Computed values

Within r2SCAN+rVV10, the reaction As-As + H2O → As-OH + H-As of one molecule with one As-As bond in amorphous As2Se3 (at one 2.52 Å bond picked for a low transition state, with the attacked As bonded to 2 Se and 1 As, and the leaving As to 2 Se and 1 As at angles of 86° and 96° to the bond) (remark: a learned potential made the glass; other bonds change too; includes a lasting rearrangement of the glass) is found to have a zero-point vibrational energy correction to the reaction energy (isolated molecule and bare glass as reactants) of -0.01 eV.
Within HSE06 hybrid DFT, a S dopant on an O site (S_O) in monoclinic hafnium oxide (space group No. 14) (charge -1, spin 1/2, on the O site with 3 Hf at a mean 2.08 Å, about C1 symmetry, nucleus: Hf with 6 O at 2.14 to 2.26 Å and 1 S at 2.39 Å, with the most spin) is found to have a spin density integrated over the atom's Voronoi cell of 0.326 electrons, a PAW-sphere s spin population of the atom of 0.002 electrons, a local p-channel spin population (PAW-sphere projection) of 0.003 electrons and a d-orbital spin population in the atom's PAW sphere of 0.294 electrons.
one Pt atom on a substrate-free GaSe single layer with an isolated Se vacancy in the uppermost Se plane was studied in r2SCAN+rVV10 (remark: this method missed its lab check), where its adsorption energy at the most stable site, relative to the isolated atom (positive = bound) equals 7.48 eV and its energy change on moving one Pt atom from the bulk to its most stable site equals -1.37 eV.
Within PBEsol ΔSCF on r2SCAN geometries, an Os dopant on an Al site (Os_Al) in 2H-aluminum nitride (charge +1, atom: N with 3 Al at 1.91 Å and 1 Os at 1.96 Å, 2.0 Å from the defect) (remark: such values missed their lab check) is found to have a ΔEB(N 1s) relative to the perfect crystal of 1.09 eV.
Within optB88-vdW//rev-vdW-DF2, the CH₃NC(CH₃)NCH* + O* → CH₃NC(CH₃)NC* + OH* step on the (111) surface of Ni (remark: the same calculation in rev-vdW-DF2 missed its lab check) is found to have an activation barrier from reactants adsorbed at infinite separation of 1.40 eV.
The reaction Ru(chd)(CO)3 → Ru(chd)(CO)2* + CO (Ru(chd)(CO)3 = tricarbonyl(1,3-cyclohexadiene)ruthenium) at a full inhibitor layer of butylphosphonic acid (bound by BuPO3H2 + OH* → PC4H10O3* + H2O; 3.4 per nm²), less one molecule per cell, on a-SiO₂ (4.1 OH/nm²) (1.45 nm² surface unit cell) was studied in r2SCAN+rVV10 (remark: not checked against measurements; one patch of a glass that a learned potential made; the slab has a lower form), where its energy of the adsorbed products relative to the separated reactants equals 1.14 eV and its reaction energy from the separated reactants to the separated products equals 1.31 eV.
Within r2SCAN meta-GGA, P at the coincidence interface of Ru(0001) with bcc Ta(110) (substituting on the most open Ru site, one solute atom per 0.76 nm², matched at 6:5 surface cells, rotated by 19.5°, Ta strained by 0.2% and -1.8%) (remark: not checked against measurements; an idealized interface, with no sites tried inside the Ta) is found to have a solute segregation energy, referenced to a substitutional site in bulk Ru (negative values favour segregation) of -1.22 eV.
Mgᵢ diffusion in IGZO (space group No. 10) (with its cations ordered, path: the lowest for long-range travel along one line, charge +2) was studied in HSE06 hybrid DFT (remark: not checked against measurements), where its lowest eigenvalue of the saddle-point elastic dipole tensor relative to the orientation-averaged ground state (positive for lattice expansion) equals -6.7 eV, its intermediate principal value of the saddle-point elastic dipole tensor relative to the orientation-averaged ground state (positive = expansive) equals -0.1 eV and its maximum eigenvalue of the elastic dipole difference P_saddle − ⟨Pgs⟩, with ⟨ ⟩ the average over orientations (positive = expansive) equals 6.2 eV.
A recoiling Si atom in Si (space group Fd-3m) (bonded to 4 Si, 144-atom cell at 0 K, kicked along [-0.49 -1 -0.87], 56° from pointing at a bonded neighbour, on a line that passes 1.4 Å from the Si atom 3.6 Å ahead, one trajectory after a recoil of 18.8 eV) was studied in r2SCAN molecular dynamics, where its potential energy increase ΔU with respect to the ideal lattice after 3.99 fs equals 1.01 eV, its potential energy increase ΔU with respect to the ideal lattice after 5 fs equals 1.44 eV, its potential energy increase ΔU with respect to the ideal lattice after 8.14 fs equals 2.75 eV, its potential energy increase ΔU with respect to the ideal lattice after 11.4 fs equals 3.67 eV, its potential energy increase ΔU with respect to the ideal lattice after 17.07 fs equals 4.84 eV and its potential energy increase ΔU with respect to the ideal lattice after 24.42 fs equals 7.73 eV.
diffusion of the Si vacancy along the coherent interface of C54 TiSi2(001) with O-terminated α-quartz SiO2(0001) (1:1 surface cell match, 0.1° rotation, SiO₂ strained by -2.9% and -3.4%, a < b < c setting) was studied in RPBE (remark: the same calculation in r2SCAN missed its lab check; an idealized interface), where its [110] migration barrier equals 1.44 eV, its in-plane diffusion barrier normal to [110] equals 1.28 eV, its minimum migration barrier over directions, relative to the bulk value equals 0.87 eV and its migration barrier in the easiest direction minus the bulk's, plus the segregation energy equals -1.56 eV.
dissociative electron attachment to gas-phase SiClBr₂ yielding Br⁻ and SiClBr was studied in PBE0-D3(BJ)//ωB97X-D3(BJ) (remark: not checked against measurements), where its minimum energy thermochemically required for the reaction at 0 K equals -0.92 eV.
Within LAK on r2SCAN geometries, an O atom (neighbours In at 2.06 Å (which has 4 O), In at 2.20 Å (6 O), In at 2.20 Å (6 O), In at 2.42 Å (5 O); 2.83 Å from the defect) at an O vacancy (charge 0; the missing O was bonded to 2 In and 1 Ga; nearest metals Ga at 1.8 Å, In at 2.1 Å, In at 2.6 Å, In at 3.1 Å and In at 3.2 Å) in amorphous oxide with a metal composition of In:Ga:Zn = 10:1:1 (remark: such values missed their lab check; a learned potential made the glass; it may ionize in a larger cell) is found to have a ¹⁷O quadrupolar coupling constant C_Q of -2.42 MHz and an electric field gradient asymmetry parameter of 0.28.
Within HSE06 hybrid DFT, an Au dopant on a W site (Au_W) in 2H-tungsten disulfide (remark: spin-orbit coupling matters here, and is left out; less sure for a partly filled d or f shell) is found to have an acceptor ionization energy (-/0) of 0.50 eV and an E_CBM - E(-/0) of 1.09 eV.
The reaction SiH2Cl2(g) → SiHCl2* + H* (dissociative adsorption) at the two atoms of one dimer (bare Si and bare Si) on clean Si(001)-(2×1) with a subsurface Sb atom under the reaction site (surface cell area 2.36 nm²) was studied in RPBE//r2SCAN+rVV10 (remark: r2SCAN+rVV10 missed its lab check on barriers), where its activation energy from the adsorbed state equals 0.31 eV, its transition-state energy relative to the separated reactants equals 0.48 eV, its Ea,rev equals 1.90 eV and its overall activation energy, largest rise from any state to a later one equals 0.48 eV.
Within ωB97M-V/SMD//B3LYP-D4, the first transition state in the aqueous cleavage of the Sn-N bond of Sn(OH)3-NHSn(OH)3 (a cluster model of the oxidised surface of a nitride of Sn) by H3PO4 (3 further explicit waters, etchant at 1 mol/L, a path on which the metal first binds the new group; at this point: Sn-O forms) is found to have a Sn(central)–N(leaving) Wiberg index of 0.56, an IAO partial charge of the central Sn of 1.94 e, an IAO charge on the leaving N of -0.93 e and a forming-bond Sn–O Wiberg index of 0.12.
Within G₀W₀@r2SCAN + r2SCAN relaxation energies, a Rh dopant on a Ti site (Rh_Ti) in anatase titanium dioxide (remark: less sure for a partly filled d or f shell; the host's gap is unsure; a doubtful quasiparticle; not converged with the cell's size; not checked against measurements) is found to have an acceptor ionization energy (-/0) of 1.96 eV.